DFT results

compound; system; theory; remark; ¹⁷O C_Q [MHz]; electric field gradient asymmetry parameter
amorphous InGaZnO4 of low density (5.24 g/cm³); "O atom (bonded to 2 Ga and 1 Zn; 3.92 Å from the defect) at interstitial H (charge -1; as H on metal; nearest metals Zn at 1.7 Å, Zn at 1.8 Å, Zn at 3.5 Å, Ga at 3.6 Å and In at 3.7 Å)"; r2SCAN meta-GGA; "such values missed their lab check; a learned potential made the glass; usually not the lowest form at this charge; includes a lasting rearrangement of the glass"; 4.12; 0.54